DFT results

## α-In$_2$Se$_3$-like Al$_2$Se$_3$ homobilayer in AbBcA BaCcB registry (bottom layer tetrahedral side down, top layer tetrahedral side up), stacking notation starts at the bottom, capitals mark anions
rev-vdW-DF2 with spin-orbit coupling results
remark: not checked against measurements
valence band maximum relative to the vacuum above (at Γ): -4.792 eV
share of the valence band maximum on layer 1 from the bottom: 62 %
share of the valence band maximum on layer 2 from the bottom: 38 %
conduction band minimum relative to the vacuum above (at M): -3.264 eV
share of the conduction band minimum on layer 1 from the bottom: 26 %
share of the conduction band minimum on layer 2 from the bottom: 74 %

## rutile TiO2 with 1 Zn for Ti and 1 W for Ti in 16 formula units, lowest arrangement found, stress-free, space group Fmm2, the ideal rutile cell's axes a ≤ b
DFT-PBEsol results
remark: not checked against measurements; the cell is polar, so this may be a frozen ferroelectric's response; its symmetry isn't settled; undoped rutile TiO2 comes out much too soft; includes local shifts around the defects
ionic polarization from formal charges: 2.7 μC/cm²

## transition state of the gas-phase reaction HfCpCl3 + cyclo[CH2SiH2CH2SiH2] → Hf(CH2SiH2CH2SiH2(cyclo[CHCHCHCHCH]))Cl3, singlet path; second reactant: a molecular model of a carbosilane ring of two Si; surface modeled: a low-k organosilicate
ωB97X-D3(BJ) results
remark: another of the model's groups binds in the highest saddle, which may lie too low
Hf-H distance (additional bond between the two reactants): 2.15 Å
Hf-H Mayer bond order (additional bond between the two reactants): 0.23

## NiCl$_2$* dissociation to NiCl* + Cl* over Si-precovered, Si-terminated NiSi$_2$(111) (15.6 adatoms/nm²), slab cell with a surface area of 1.15 nm²
harmonic transition-state theory on rev-vdW-DF2 results
remark: this method missed its lab check on clean surfaces' barriers; an adsorbed state may be short-lived; it may split as it lands
log10 of the forward rate constant in s⁻¹ (200 °C): 12.0
log10 of the forward rate constant in s⁻¹ (300 °C): 12.1
log10 of the forward rate constant in s⁻¹ (400 °C): 12.1